β-BaV2(P2O7)2; r2SCAN+U; theoretical band gap: 1.6 eV